Simulation summary

PBE gives the ordered LiCl0.6Br0.4 (11-20) surface (R-3m, No. 166) (film thickness 5.4 Å) (remark: doubtful: it includes the strain energy of another functional's geometry) a specific surface energy of 0.34 J/m^2.